Simulation summary

crystal  space group  case  functional  remark  result
AlMe3 adsorbed on bare θ-TaN(0001), ending in Ta  -  coverage 1.12 per nm², intact  r²SCAN+rVV10  the surface is metastable, as it has a lower form; at best metastable, as a reacted form is lower in r2SCAN+rVV10  shortest adsorbate–surface Al–Ta distance 2.75 Å; shortest adsorbate–surface C–Ta distance 2.58 Å; shortest adsorbate–surface H–Ta distance 2.15 Å; largest Al-C bond length change upon adsorption 0.056 Å; largest C-H bond length change upon adsorption 0.044 Å
amorphous form of In₂O₃  -  O atom (bonded to 4 In at 2.08 to 2.59 Å), sample 3, generated by quenching, no defect introduced  DFT-r2SCAN  such values missed their lab check; a learned potential made the glass  ¹⁷O quadrupole coupling constant (C_Q) -3.22 MHz; electric-field-gradient (EFG) asymmetry η 0.72
beta-Si₃N₄  -  osmium on the silicon site, μ_tot(q = -5) = 1 μB, μ_tot(q = -6) = 0 μB  DFT-HSE06  an unsure charge correction; such values missed their lab check  E_rel (q = -5, from the q = -6 geometry) 0.64 eV; S (q = -5, from the q = -6 geometry) 11; effective phonon frequency ħΩ for charge state -5 in the -5/-6 configuration coordinate diagram 46 meV; E_rel (q = -6, from the q = -5 geometry) 0.65 eV; S (q = -6, from the q = -5 geometry) 11; effective phonon frequency ħΩ for charge state -6 in the -5/-6 configuration coordinate diagram 47 meV
decomposition AlH₃Cl* → AlH₂Cl* + H* over Al-terminated γ-TiAl(110)  -  -  rev-vdW-DF2  this method puts whole depositions too far uphill; a bond is so stretched that an adsorbate may be little more than its pieces  reaction energy for separately adsorbed reactants and products -0.30 eV
vacuum-separated ZrO₂ (-111) slab containing 6 cation layers and constructed from the monoclinic structure (space group P21/c)  -  bare, doped with 1 La for Zr and 1 interstitial H per 44 Å² cell, dopants in the second cation layer  r²SCAN+rVV10  not checked against measurements  ECN_av(La) 6.7; average La bond length 2.372 Å; ⟨q_Bader⟩ of La 2.14 e; nearest La–H separation 3.84 Å; change in bond vectors far from the dopant atoms (mean) 0.02 Å
O vacancy in the vicinity of the a-In₃GaZn₂O₈/a-HfO₂ interface  -  interface 1, depth 3.4 Å into a-HfO₂, first shell of 3 Hf, Fermi energy at the a-In₃GaZn₂O₈ VBM, molecular O₂ as reference  DFT-r2SCAN  one site in one model; the defect moves or rebonds away from this site; not converged with the cell's size; a lower structure may be missing; not checked against measurements  E_form(q = +2) 0.89 eV
amorphous InGaZnO₄ with a low mass density of 5.24 g cm⁻³  -  O atom (bonded to 3 In and 1 Zn; 2.65 Å from the defect) at an O vacancy holding one H (charge +1; as H on metal; the missing O was bonded to 2 In and 2 Zn; nearest metals In at 2.2 Å, Zn at 2.3 Å, Zn at 3.2 Å, In at 3.3 Å and Ga at 3.5 Å)  DFT-r2SCAN  such values missed their lab check; a learned potential made the glass; includes a lasting rearrangement of the glass; the sign means little, as η is near 1  ¹⁷O quadrupole coupling constant (C_Q) 1.84 MHz; electric-field-gradient (EFG) asymmetry η 0.93
dissociation of adsorbed CH₂OH into adsorbed CH₂ and OH on the Si-terminated TaSi₂(10-12) surface  -  -  r²SCAN+rVV10//rev-vdW-DF2  not checked against measurements; the surface itself rearranges  reaction energy for separately adsorbed reactants and products -1.31 eV
Si  -  carbon–germanium defect pair (Cᵢ–Ge(Si)), charge -1, spin 1/2, about Cs symmetry, nucleus: Si with 4 Si at 2.37 to 2.44 Å, 3.37 Å from the atom with the most spin  DD-PBE0 on HSE06 geometries  the isotropic part lacks core polarization  isotropic ²⁹Si hyperfine parameter A_iso -52.9 MHz; ²⁹Si anisotropic hyperfine parameter b (with A∥ = a + 2b) 1.81 MHz
amorphous SiO₂ with 4.1 OH/nm²  -  bis(cyclopentadienyl)dimethylhafnium adsorbed, lateral cell area: 1.45 nm²  transition-state theory on r²SCAN+rVV10  not checked against measurements; one patch of a glass that a learned potential made; the slab has a lower form  molecular desorption activation energy from the local Arrhenius slope at 250 °C 1.08 eV; log₁₀ of the Arrhenius prefactor for desorption of the intact molecule, in s⁻¹, at 250 °C 18.1; 150 °C rate constant for desorption as the intact molecule, as log10(k/s⁻¹) 5.3; 250 °C rate constant for desorption as the intact molecule, as log10(k/s⁻¹) 7.8; 350 °C rate constant for desorption as the intact molecule, as log10(k/s⁻¹) 9.4; 450 °C rate constant for desorption as the intact molecule, as log10(k/s⁻¹) 10.6
gas-phase reaction SnH3(NMe2) → SnH4 + MeN=CH2  -  -  transition-state theory on CCSD(T)//PBE0-D3(BJ)  not checked against measurements  log10 of the high-pressure-limit rate constant in s⁻¹ at 200 °C -16.6; log10 of the high-pressure-limit rate constant in s⁻¹ at 300 °C -11.3; log10 of the high-pressure-limit rate constant in s⁻¹ at 400 °C -7.7
CHC(O)O* dissociation to CC(O)O* + H* at the (321) surface of molybdenum  -  -  RPBE//rev-vdW-DF2  not checked against measurements  reaction energy for separately adsorbed reactants and products -0.47 eV
alpha-Al₂O₃  -  tungsten on the aluminum site  r²SCAN with HSE06 band edges  spin-orbit coupling matters here, and is left out; less sure for a partly filled d or f shell; the host's gap may be too narrow  (2+/1+) double donor level above the valence band 3.21 eV; (2+/1+) double donor level below the conduction band 4.89 eV; (1+/0) donor level above the valence band 4.35 eV; donor ionization energy (1+/0) 3.76 eV; acceptor ionization energy (0/1-) 7.19 eV; (0/1-) acceptor level below the conduction band 0.92 eV
gas-phase dissociation FeCp(SiH3)(CO)2 → FeCp(SiH3)(CO) + CO  -  -  B2GP-PLYP-D3(BJ)//ωB97X-D3(BJ)  not checked against measurements; the double hybrid and the other functionals disagree; spin-contaminated  energy required to break the bond at T = 0 K 3.08 eV
amorphous In-Ga-Zn oxide (In:Ga:Zn = 10:1:1)  -  O atom (bonded to 4 In at 2.11 to 2.33 Å), defect-free, quenched sample 1  r²SCAN with semicore states  such values missed their lab check; a learned potential made the glass; the sign means little, as η is near 1  ¹⁷O quadrupole coupling constant (C_Q) -2.24 MHz
wurtzite Al0.67Sc0.33N with B on 16.7% of the cation sites  -  (0001) film at -1% biaxial strain, one quasi-random Al24Sc16B8N48 cell, lowest unconstrained path found for polarization reversal in 48 formula units  HSE06 on r²SCAN+rVV10 geometries  -  computed electronic band gap (at the transition state) 3.37 eV
the reaction CH4* → CH3* + H* on Si-terminated hexagonal MoSi2(10-11)  -  -  rev-vdW-DF2  this method missed its lab check  intrinsic activation energy of the surface step, from the adsorbed reactant 1.45 eV; ETS − E(gas-phase reactant) 1.29 eV
dissociation of adsorbed CH₃CHNCH₃ into CH₃CNCH₃* and H* on Al-terminated θ-CuAl₂(001)  -  -  r²SCAN+rVV10//rev-vdW-DF2  the same calculation in rev-vdW-DF2 missed its lab check  intrinsic activation energy of the surface step, from the adsorbed reactant 1.22 eV; ETS − E(gas-phase reactant) -1.20 eV
bare Co(0001) surface  -  Si atom (in C3H7ClSi; bonded to C and Cl, and to 2 Co of the surface) of reacted Si(nPr)Cl3 (split into C3H7ClSi (on Co) and 2 × Cl (on Co)), surface coverage 1.19 nm⁻²  r²SCAN ΔSCF on r²SCAN+rVV10 geometries  not checked against measurements; other products may be lower  core-level Si 2p3/2 binding-energy shift (relative to Si bonded to C and 3 Cl in gaseous Si(nPr)Cl3, after adding the adsorbate-free surface's work function) -4.15 eV; initial-state part of the Si 2p3/2 shift (relative to Si bonded to C and 3 Cl in gaseous Si(nPr)Cl3, after adding the adsorbate-free surface's work function) -0.87 eV; final-state (screening) part of the Si 2p3/2 shift (relative to Si bonded to C and 3 Cl in gaseous Si(nPr)Cl3, after adding the adsorbate-free surface's work function) -3.28 eV
the aqueous cleavage of the Si-Cl bond of SiCl2(OH)-Cl by water (helped by HF)  -  3 further explicit waters, etchant at 1 mol/L, associative path  ωB97M-V/C-PCM//B3LYP-D4  this method missed its lab check  Gibbs free energy barrier at 25 °C (largest rise from the reactants or any preceding minimum, including off-path minima) 55.5 kJ mol⁻¹; lg(k/s⁻¹) per bond from Eyring theory at 25 °C and c(etchant) = 1 mol/L 3.1
gaseous BrF5⁻  -  doublet, anion of: bromine pentafluoride  ωB97X-D3(BJ)  -  shortest center-to-ligand Br-F distance 1.856 Å; longest center-to-ligand Br–F distance 2.168 Å; smallest F–Br–F bond angle 89 deg; largest F–Br–F bond angle 179 deg
post-reactive complex for SnCl₄ + Zn(C₂H₅)₂ → Sn(C₂H₅)Cl₃ + Zn(C₂H₅)Cl (ligand exchange, gas phase)  -  spin multiplicity 1  ωB97M-V//ωB97X-D3(BJ)  not checked against measurements  ΔH(298 K) relative to separated reactants -145.3 kJ mol⁻¹
baddeleyite-type HfO₂  -  V_O, threefold O site, neutral, 1e20 defects/cm³, axes a < b < c  PBEsol (partly with r²SCAN force constants) + T-matrix and Boltzmann transport  the same calculation in r2SCAN missed its lab check; the host's anharmonic force constants fit less well than usual; a lower structure may have been missed; this charge state may not be the stable one  lattice thermal conductivity along the a axis at 300 K 11.6 W/m-K; κL along b at 300 K 12.9 W/m-K; lattice contribution to the thermal conductivity normal to both the a and b axes at 300 K 10.0 W/m-K
an isolated pair of neutral C and N atoms  -  lowest electronic state found, relative to the separate atoms  scalar-relativistic PBE0  not checked against measurements  E_int at R = 0.25 Å 660.5 eV; E_int at R = 0.3 Å 444.1 eV; E_int at R = 0.35 Å 314.6 eV; E_int at R = 0.4 Å 232.4 eV; E_int at R = 0.45 Å 175.0 eV; E_int at R = 0.5 Å 129.9 eV
cyclo[C(CH₃)CH₂CH₂CH₂CH]* → cyclo[C(CH₃)CH₂CH₂CHCH]* + H* on Ru(0001)  -  -  RPBE//rev-vdW-DF2  the reactant is unbound in this method, so this means little  intrinsic activation energy of the surface step, from the adsorbed reactant 0.29 eV
aqueous cleavage of the Si-O bond of Si(OH)-O at a corner of the prism Si6O9, on the edge between its two triangles, whose other corners bear H (a cluster model of SiO2) by HF  -  3 extra explicit H2O, [etchant] = 1 M, associative alternative to the lowest pathway found  r²SCAN-D4/SMD//B3LYP-D4  this method missed its lab check  Δ‡G at 25 °C (greatest increase from the reactants or any preceding local minimum) 55.3 kJ mol⁻¹
isolated slab with 7 metal-atom layers built from bulk P42/nmc Hf₀.₅Zr₀.₅O₂ in the (001) orientation  -  bare slab with cations ordered in alternating Hf and Zr planes, Miller indices for a 3.6 × 3.6 × 5.2 Å cell  one-shot HSE06 on r²SCAN+rVV10 orbitals and geometries  not checked against measurements; the k-mesh can miss a band edge  ionisation energy (mean of both faces) 8.39 eV; mean of the top- and bottom-surface EAs 3.08 eV; computed electronic band gap (counting any surface states) 5.30 eV
aqueous cleavage of the Si-H bond of Si(NH2)3-H (a cluster model of hydrogen-rich nitride or polysilazane) by water  -  3 additional explicit water molecules, pure water, associative mechanism  ωB97M-V/SMD//B3LYP-D4  this method missed its lab check  electronic energy of the third intermediate relative to the separated reactants (with the bond broken and a new group on the center) -64.5 kJ/mol; electronic energy of TS4 (H transfer) relative to the separated reactants -48.5 kJ mol⁻¹; Eel(product complex) − Eel(separated reactants) -130.1 kJ mol⁻¹
isolated slab with 6 metal-atom layers built from bulk antipolar Pbca ZrO₂ in the (100) orientation  -  Miller indices referred to a 10.1 × 5.3 × 5.1 Å cell, under -1.5% biaxial strain, clean surfaces  one-shot HSE06 on r²SCAN+rVV10 orbitals and geometries  not checked against measurements; the k-mesh can miss a band edge  ionisation energy (mean of both faces) 8.12 eV; mean of the top- and bottom-surface EAs 2.75 eV; computed electronic band gap (counting any surface states) 5.37 eV
rutile GeO2  P42/mnm  Si on O's site, in the growth that favours it most, with chemical potentials relative to the elements of -3.61 eV for Si and -2.73 eV for O  r²SCAN with HSE06 band edges  not checked against measurements  formation energy (charge +2, Fermi level at VBM) 2.22 eV
amorphous In-Ga-Zn oxide (In:Ga:Zn = 1:1:2)  -  O atom (bonded to 2 Ga and 2 Zn; to 2 Ga and 1 Zn without the defect; 3.24 Å from the defect) at an O vacancy (charge 0; the missing O was bonded to 1 In and 2 Ga; nearest metals Ga at 1.5 Å, Ga at 1.6 Å, In at 2.3 Å, Zn at 3.1 Å and Ga at 3.4 Å)  DFT-r2SCAN  not checked against measurements; a learned potential made the glass; with the core hole its sign may differ  initial-state O 1s core-level shift (CLS) from the mean O binding energy in the defect-free film 0.20 eV; defect-induced initial-state shift in the O 1s binding energy of the same atom 0.23 eV
Re(0001) + 1.0 Br nm⁻² (terrace)  -  etch step *ReBr + *Br → ReBr2(g) (the Re is an adatom, and takes Br from the terrace), lateral cell area of 1.05 nm²  r²SCAN+rVV10  the open-shell product is less sure  ΔZPE for the step to the separated products -0.03 eV